Simulation summary

TaPt5 (Cmmm), at 2 GPa | PBEsol (remark: without LO-TO splitting) | ω<sub>max</sub>(Γ): 185 1/cm
BeCd<sub>4</sub>S<sub>2</sub>Se<sub>3</sub> (Imm2) | PET-OMat-S (machine-learned potential) | modulus of rigidity (Hill average): 19.33 GPa | Hill-averaged Young's modulus: 51.64 GPa | Poisson's ratio (Voigt–Reuss–Hill average): 0.336 | polycrystalline longitudinal elastic wave velocity v<sub>l</sub>: 3.979 km s⁻¹ | isotropic aggregate V<sub>S</sub>: 1.978 km s⁻¹ | Θ<sub>D</sub> (elastic): 224.4 K
Sr<sub>2</sub>Mg<sub>2</sub>Pt<sub>2</sub>Si<sub>3</sub>Ge (C2) | PET-MAD-S 1.6 (machine-learned potential) | modulus of rigidity (Hill average): 47.10 GPa | Hill-averaged Young's modulus: 117.4 GPa | Poisson's ratio (Voigt–Reuss–Hill average): 0.246 | polycrystalline longitudinal elastic wave velocity v<sub>l</sub>: 4.636 km s⁻¹ | isotropic aggregate V<sub>S</sub>: 2.691 km s⁻¹ | Θ<sub>D</sub> (elastic): 329.3 K
ordered Mg<sub>1.75</sub>Zn<sub>0.25</sub>Sn (P-43m) | SevenNet-0 (machine-learned potential) (remark: without LO-TO splitting) | ω<sub>max</sub>(Γ): 218 1/cm
ordered Hg<sub>0.8</sub>Zn<sub>0.2</sub>S (I-4m2) | r2SCAN | wavenumber of the lowest-lying optical phonon at the Brillouin zone centre (negative if imaginary): 13.81 1/cm
HgZn<sub>5</sub>S<sub>6</sub> (P3m1) | PBEsol (remark: doubtful) | total (electronic + ionic) dielectric constant: 10.7
SrAg<sub>2</sub>PbCl<sub>6</sub> (R-3) | PBEsol | formation energy per atom: -1.27 eV atom⁻¹
Ga2Sb (P63/mmc) | PBEsol | density of electronic states g(E) within roughly 0.4 eV on either side of the Fermi level: 0.349 states/eV per atom | highest Γ-point phonon frequency of the simulation cell: 145.3 1/cm
Hf<sub>4</sub>ZnCu (P4/mmm) | TM | average volume per atom: 18.7 Å^3/atom
BaAuIn (P-6m2) | r2SCAN+rVV10 | density of electronic states g(E) within roughly 0.2 eV on either side of the Fermi level: 0.597 states/eV per atom | mean magnitude of the group velocity on the Fermi surface: 5.829 10⁵ m/s
BaCaBiH (P-6m2) | r2SCAN-L | formation energy per atom: -0.86 eV atom⁻¹
CsNO<sub>2</sub> (C2) | r2SCAN | computed minimum direct energy gap: 3.087 eV
BaMgSbH (P3m1) | PET-OMat-S (machine-learned potential) | formation energy per atom: -0.73 eV atom⁻¹
Cs<sub>3</sub>AuO (Pm-3m) | SevenNet-0 (machine-learned potential) | formation energy per atom: -0.70 eV atom⁻¹
Mo3WO12 (Cm), at 6 GPa | DD-r2SCANH | computed bandgap energy: 2.76 eV
Ru<sub>2</sub>CuZn (P4mm) | PBEsol (remark: without LO-TO splitting) | ω<sub>max</sub>(Γ): 283 1/cm